First-principles data

Q: What does PBEsol give for Ga3InSb4 in Pmm2, No. 25?
A: The calculated energy gap between occupied and unoccupied states is 0.000 eV.

Task: estimate the PBEsol result for Au3YCa2 in Cmmm, No. 65.
Answer: enthalpy of formation -0.80 eV per atom

Task: estimate the r²SCAN result for F substituting for O (site 2 of 2) in a sheet of ScOI (1 in 8).
Answer: work function φ 3.59 eV

Task: estimate the HSE06 result for a neutral Te vacancy (site 1 of 2) in Sc6Si2Te3Se in P-1 (36-atom cell).
Answer: DOS within ~0.4 eV of E_F 0.321 states/eV per atom